DFT results

- BiInSeS2 in P21/m: r2SCAN shifted to the HSE06 gap + spin-orbit coupling calculated absorption onset energy minus bandgap 0.08 eV, direct absorption onset at α = 10 μm⁻¹ 1.90 eV, direct absorption coefficient at 589 nm 21 per μm, ideal solar cell efficiency for a 0.5 μm thick absorber with direct absorption only 29.3 %
- cobaltic sulfate (Co2(SO4)3) in R-3c: r2SCAN+U shifted to the HSE06 gap calculated absorption onset energy minus bandgap 0.03 eV, direct absorption onset at α = 10 μm⁻¹ 2.45 eV, direct absorption coefficient at 589 nm 0.00 per μm, ideal solar cell efficiency for a 0.5 μm thick absorber with direct absorption only 18.1 %
- CsLiPbS2 in C2/m: r2SCAN+rVV10 shifted to the HSE06 gap calculated absorption onset energy minus bandgap 0.08 eV, direct absorption onset at α = 10 μm⁻¹ 3.46 eV, direct absorption coefficient at 589 nm 0.00 per μm, ideal solar cell efficiency for a 0.5 μm thick absorber with direct absorption only 8.3 %
- InSn2I5 in I4/mcm: r2SCAN+rVV10 shifted to the HSE06 gap calculated absorption onset energy minus bandgap 0.52 eV, direct absorption onset at α = 10 μm⁻¹ 2.75 eV, direct absorption coefficient at 589 nm 0.032 per μm, ideal solar cell efficiency for a 0.5 μm thick absorber with direct absorption only 12.5 %
- AgInF5 in Immm: r2SCAN shifted to the HSE06 gap calculated absorption onset energy minus bandgap 0.24 eV, direct absorption onset at α = 10 μm⁻¹ 3.04 eV, direct absorption coefficient at 589 nm 0.00 per μm, ideal solar cell efficiency for a 0.5 μm thick absorber with direct absorption only 5.8 %
- Ba6Ge2NH in P21/c: r2SCAN+rVV10 shifted to the HSE06 gap calculated absorption onset energy minus bandgap 0.11 eV, direct absorption onset at α = 10 μm⁻¹ 1.33 eV, direct absorption coefficient at 589 nm 54 per μm, ideal solar cell efficiency for a 0.5 μm thick absorber with direct absorption only 26.7 %
- La3YCu2O8 in P4mm: r2SCAN shifted to the HSE06 gap calculated absorption onset energy minus bandgap 0.87 eV, direct absorption onset at α = 10 μm⁻¹ 3.11 eV, direct absorption coefficient at 589 nm 0.00 per μm, ideal solar cell efficiency for a 0.5 μm thick absorber with direct absorption only 3.4 %
- Na2CdO2 in P21/c: r2SCAN shifted to the HSE06 gap calculated absorption onset energy minus bandgap 0.06 eV, direct absorption onset at α = 10 μm⁻¹ 3.04 eV, direct absorption coefficient at 589 nm 0.00 per μm, ideal solar cell efficiency for a 0.5 μm thick absorber with direct absorption only 15.3 %
- SrCa8Sb6 in R-3: r2SCAN+rVV10 shifted to the HSE06 gap calculated absorption onset energy minus bandgap 0.90 eV, direct absorption onset at α = 10 μm⁻¹ 2.57 eV, direct absorption coefficient at 589 nm 0.015 per μm, ideal solar cell efficiency for a 0.5 μm thick absorber with direct absorption only 8.2 %
- MnSc2Se4 in C2/m: r2SCAN shifted to the HSE06 gap calculated absorption onset energy minus bandgap 0.33 eV, direct absorption onset at α = 10 μm⁻¹ 2.58 eV, direct absorption coefficient at 589 nm 2.2 per μm, ideal solar cell efficiency for a 0.5 μm thick absorber with direct absorption only 19.2 %
- TlYHgS3 in Cmcm: r2SCAN+rVV10 shifted to the HSE06 gap calculated absorption onset energy minus bandgap 0.41 eV, direct absorption onset at α = 10 μm⁻¹ 3.11 eV, direct absorption coefficient at 589 nm 0.00 per μm, ideal solar cell efficiency for a 0.5 μm thick absorber with direct absorption only 8.4 %
- PbSnS2 in Pmc21: r2SCAN+rVV10 shifted to the HSE06 gap calculated absorption onset energy minus bandgap 0.49 eV, direct absorption onset at α = 10 μm⁻¹ 2.12 eV, direct absorption coefficient at 589 nm 9.7 per μm, ideal solar cell efficiency for a 0.5 μm thick absorber with direct absorption only 19.1 %
- BaSr3Bi2O in I4mm: r2SCAN+rVV10 shifted to the HSE06 gap calculated absorption onset energy minus bandgap 0.03 eV, direct absorption onset at α = 10 μm⁻¹ 2.16 eV, direct absorption coefficient at 589 nm 8.9 per μm, ideal solar cell efficiency for a 0.5 μm thick absorber with direct absorption only 31.8 %
- Sr2Ca2Sb2S in I4/mmm: r2SCAN+rVV10 shifted to the HSE06 gap calculated absorption onset energy minus bandgap 0.31 eV, direct absorption onset at α = 10 μm⁻¹ 2.27 eV, direct absorption coefficient at 589 nm 8.2 per μm, ideal solar cell efficiency for a 0.5 μm thick absorber with direct absorption only 22.2 %
- Cs3CeDy3Se8 in R-3m: r2SCAN+rVV10 shifted to the HSE06 gap (remark: 4f levels left out) calculated absorption onset energy minus bandgap 0.35 eV, direct absorption onset at α = 10 μm⁻¹ 2.54 eV, direct absorption coefficient at 589 nm 0.24 per μm, ideal solar cell efficiency for a 0.5 μm thick absorber with direct absorption only 15.6 %
- PbLuCuSe3 in Cmcm: r2SCAN shifted to the HSE06 gap + spin-orbit coupling calculated absorption onset energy minus bandgap 0.40 eV, direct absorption onset at α = 10 μm⁻¹ 2.19 eV, direct absorption coefficient at 589 nm 5.9 per μm, ideal solar cell efficiency for a 0.5 μm thick absorber with direct absorption only 18.3 %